Simulation summary

We ran r²SCAN on the point defect Al<sub>Si</sub> in TiSi<sub>2</sub> [Cmcm] (Si (4c), 1NN: Si, 2.51 Å) (remark: not checked against measurements) and found that its E<sub>f</sub> − E<sub>f</sub>,min for Al sites, Ti-rich limit bounded by zero native defect formation energy is 0.00 eV, its E<sub>f</sub> − E<sub>f</sub>,min for Al sites, Si-rich limit bounded by zero native defect formation energy is 0.00 eV and its relative formation energy of Al (most stable site = 0) at chemical potentials midway between the two limits is 0.00 eV.